{"compound": "BaYB12", "space_group": "P4/mmm", "system": "neutral B vacancy (site 1 of 3), 28-atom cell", "method": "DFT (PBEsol)", "N(E) within ~0.4 eV of EF [states/eV per atom]": 0.182}
{"compound": "Hf6 Pt1 Sn1", "space_group": "Pm-3, cubic", "system": "neutral platinum vacancy, 32-atom supercell", "method": "HSE06 hybrid DFT", "N(E) within ~0.4 eV of EF [states/eV per atom]": 0.727}
{"compound": "Ge1 Hf2", "space_group": "I4/mcm, tetragonal", "system": "titanium substituting for hafnium, substitution level 1/16", "method": "HSE03", "N(E) within ~0.4 eV of EF [states/eV per atom]": 0.340}
{"compound": "Al3 Mo4", "space_group": "I4/mmm, tetragonal", "system": "tungsten substituting for molybdenum (next to 6 Al and 8 Mo), substitution level 1/20", "method": "SG4", "N(E) within ~0.4 eV of EF [states/eV per atom]": 0.535}
{"compound": "copper aluminate spinel", "system": "chlorine substituting for oxygen, with 3.12% chlorine", "method": "r2SCAN meta-GGA", "remark": "doubtful: the run may have ended in a false, metastable or unconverged electronic or spin state", "N(E) within ~0.4 eV of EF [states/eV per atom]": 0.256, "spin polarization near EF [%]": -90.91, "maximum local spin moment [Bohr magnetons]": 0.674}
{"compound": "Ag1 Cu4 Ga3 Y2", "space_group": "P-4m2, tetragonal", "system": "neutral yttrium vacancy, 30-atom supercell", "method": "BEEF-vdW", "N(E) within ~0.4 eV of EF [states/eV per atom]": 0.528}
{"compound": "PtGaSi", "space_group": "P4/nmm", "method": "MS-B86bl", "N(E) within ~0.4 eV of EF [states/eV per atom]": 0.320}
{"compound": "Cu1 La1 Mg1", "space_group": "P-62m, hexagonal", "system": "neutral lanthanum-on-copper antisite defect (9-fold site), 27-atom supercell", "method": "vdW-DF-cx", "N(E) within ~0.4 eV of EF [states/eV per atom]": 0.868}
{"compound": "Sc4 Si1 Te3", "space_group": "I4/mmm, tetragonal", "system": "iodine substituting for tellurium (site 1 of 2), substitution level 1/15", "method": "DFT (PBEsol)", "N(E) within ~0.4 eV of EF [states/eV per atom]": 0.478}
{"compound": "Co2 Fe1 Ga1", "space_group": "P4/mmm, tetragonal", "method": "r2SCAN meta-GGA", "N(E) within ~0.4 eV of EF [states/eV per atom]": 0.565, "spin polarization near EF [%]": -28.88, "maximum local spin moment [Bohr magnetons]": 2.997}
{"compound": "Ag14InSn", "space_group": "P4/mmm", "method": "DFT-LDA", "N(E) within ~0.4 eV of EF [states/eV per atom]": 0.287}
{"compound": "Al2 Bi1 Pd9", "space_group": "P4/mmm, tetragonal", "system": "neutral palladium-on-aluminum antisite defect, 48-atom supercell", "method": "r2SCAN+D3(BJ)-ATM+SOC", "N(E) within ~0.4 eV of EF [states/eV per atom]": 0.627}